compound	space group	case	measured	theory	remark	result
MgFeC2	P6_3/mmc	-	-	DFT (r2SCAN)	-	site magnetic moment (max.) 2.52 Bohr magnetons; μ_0M_s 0.00 T; absolute value of the spin polarization at EF 0.00 %; energetic preference for ferromagnetism over the lowest-lying alternative ordering -14.7 meV per magnetic atom
MnAu2Sn3	R3m	-	-	DFT (r2SCAN)	-	magnetic moment per atom 0.73 Bohr magnetons per atom
MgNi3Pd4	P4/mmm	double counting: fixed, bands: pbesol, kelvin: 600	-	PBEsol+DMFT at 600 K with a fixed double counting	-	spectral weight on magnetic ions normalised to the total at the poorer edge of the DMFT energy gap, assigned 0 if there is no gap or a broad band sets it 0.00 %
LiSrLaAs2	P6_3mc	-	-	r2SCAN+rVV10	-	theoretical density 4.89 g/cm^3; energy relative to the most stable decomposition products 22 meV/atom; cohesive energy (E_coh) 4.22 eV/atom
TiRuO4	Cc	-	-	r2SCAN+U	-	G-modulus 103 GPa; Young modulus 271 GPa
LaRhO3	Pnma	-	band gap = 1.35 eV	hybrid DFT (HSE06)	-	theoretical smallest direct band-gap energy Eg,dir 2.15 eV; bandgap calculated with spin–orbit coupling (SOC) 2.14 eV
Mn5PdPt4	C2/m	(100) surface	-	DFT (r2SCAN)	-	specific surface energy 2.00 J/m2
MnGeSi2N5	P2_1/m	-	-	DFT (r2SCAN)	-	mean atomic volume 11.2 Å3/atom
MnIrO4	I41md	-	-	r2SCAN+U	the magnetic order is undecided	magnetic moment per atom 0.34 Bohr magnetons per atom
Nb2FeC	R-3m	-	-	DFT (PBEsol)	-	bulk modulus 191 GPa
Ga4O3	P1	-	-	DFT (r2SCAN)	-	magnetic moment per atom 0.00 Bohr magnetons per atom
Mg3GeO5	P2_1/m	-	-	DFT (r2SCAN)	-	theoretical density 4.15 g/cm^3; energy relative to the most stable decomposition products 1 meV/atom; cohesive energy (E_coh) 5.24 eV/atom
CaRuSiSe5	Pc	-	-	DFT (r2SCAN)	-	theoretical smallest direct band-gap energy Eg,dir 0.75 eV
ZrCrFe	Cmcm	double counting: fixed, kelvin: 600	-	PBEsol+DMFT at 600 K with a fixed double counting, paramagnetic	-	band gap of the paramagnetic state from DMFT 0.0 eV; DMFT mass enhancement 1.80; DMFT Sommerfeld coefficient Cel/T per formula unit 23.2 mJ/(mol K²); long-time local moment from DMFT 0.80 Bohr magnetons; instantaneous local moment from dynamical mean-field theory 2.29 Bohr magnetons
LiZn2ScS4	P-3m1	-	-	hybrid DFT (HSE06)	-	theoretical energy band gap 2.67 eV
ZrCoNi2P	Pmm2	-	-	r2SCAN+rVV10	the magnetic order is undecided	site magnetic moment (max.) 2.13 Bohr magnetons; μ_0M_s 0.46 T; absolute value of the spin polarization at EF 33 %; energetic preference for ferromagnetism over the lowest-lying alternative ordering 0.0 meV per magnetic atom
Zr2Ir3Pt3	Pmmm	-	-	DFT (r2SCAN)	-	G-modulus 148 GPa; Young modulus 374 GPa
BaCu2O2	I4_1/amd	-	-	r2SCANh	-	theoretical smallest direct band-gap energy Eg,dir 2.34 eV; theoretical density 5.99 g/cm^3; energy relative to the most stable decomposition products -20 meV/atom
AlPO4	P21	(10-1) surface	-	DFT (r2SCAN)	-	specific surface energy 0.74 J/m2
CoMnO2	Pmn2_1	-	-	DFT (r2SCAN)	-	theoretical smallest direct band-gap energy Eg,dir 0.55 eV
BaMnF6	R-3m	-	-	r2SCAN+U	-	mean atomic volume 13.8 Å3/atom
Nb2V4InSn	Amm2	-	-	DFT (r2SCAN)	-	theoretical density 7.67 g/cm^3; energy relative to the most stable decomposition products 12 meV/atom; cohesive energy (E_coh) 4.80 eV/atom; density of states at the Fermi level 0.76 per eV per atom
Co4RhPt	C2	-	-	DFT (r2SCAN)	-	ΔHf -0.03 eV/atom
TiTaFe4SnGe	P4/mmm	-	-	DFT (r2SCAN)	-	theoretical density 9.82 g/cm^3; energy relative to the most stable decomposition products 127 meV/atom; cohesive energy (E_coh) 4.91 eV/atom; density of states at the Fermi level 0.50 per eV per atom